A zirconium atom occupying a vanadium lattice site in NbVO5 in Pnma, No. 62 (1 of 4 replaced) was studied in PBEsol (remark: doubtful), where its net spin moment of the cell equals 0.478 μB and its largest spin moment on one atom equals 0.059 μB. Within PET-MAD-S 1.6 (machine-learned potential), Ti5RhSb2 in I4/mcm, No. 140 is found to have a formation energy of -0.59 eV per atom. Within revTPSS, the (11-20) surface of BeCdHgS3 in P3m1 (7.8 Å film) (remark: doubtful: it includes the strain energy of another functional's geometry) is found to have a surface energy of 0.09 J/m². Within PBEsol+DMFT, Fe4NiAl5 (110) in P4/mmm, No. 123 (4.0 Å thick) is found to have a largest lasting moment of a d shell in the paramagnet of 1.718 μB and a largest instantaneous moment of a d shell of 2.241 μB. The (010) surface of FeCoPt2 in Cm (5.4 Å film) was studied in r2SCAN, where its magnetic moment equals 1.54 μB per atom. Within PBEsol, SrHN (010) in Pnma, No. 62 (9.7 Å thick) is found to have a surface energy of 0.80 J/m². A cadmium atom occupying a zinc lattice site in ZrCo2Zn in P4/mmm, No. 123 (1 of 8 replaced) was studied in BEEF-vdW, where its density of states within about 0.4 eV of the Fermi level equals 0.359 states/eV per atom. Au5In (110) in P2/m, No. 10 (8.5 Å thick) was studied in r2SCAN (remark: doubtful: the cells may differ in a second way, such as a distortion that only some of them made, so their differences needn't come from the stated change), where its work function equals 4.73 eV.